Computed values

Q: What does r2SCAN+rVV10 give for the band of the symmetric Mo-C stretch of CH bonded to two C and two Mo (mixed with the Mo-C stretch of CH bonded to two C and Mo; skeletal bend at CH bonded to two C and two Mo; one mode per cell) at the reacting site before the step C5H5* → C5H4* + H* (earlier: Cp is adsorbed alone) on pristine Mo(110) slab (in-plane cell area of 1.1 nm²) (remark: not checked against measurements)?
A: The infrared intensity (per cell, field normal to the surface) is 0.1 km/mol.

Task: estimate the DFT (PBEsol) result for the band of the O-H stretch of OH bonded to Hf (the highest in wavenumber of 3 such; one mode per cell) at the reacting site before the step Hf-O-H* + Hf(NMe2)4 → Hf-O-Hf(NMe2)3* + HNMe2 (earlier: HfCl4 binds at O-H and loses Cl as HCl, then H2O replaces the grafted group's Cl with OH, releasing HCl (three times)) on (101) surface of α-cristobalite SiO2 with 4.9 Q³ silanols/nm² (in-plane cell area of 1.6 nm²) (remark: not checked against measurements; rough, from few k-points).
Answer: infrared intensity (per cell, summed over both in-plane directions) 76 km/mol